Calculated properties

At the HSE06@PBE level, a 2D form of AsO4P (space group Pnma) (2L) shows a calculated electronic band gap of 6.13 eV.
According to SCAN, MgPbSe2 (space group R-3m) (remark: doubtful: it includes the strain energy of another functional's geometry) has an E_f of -0.97 eV/atom.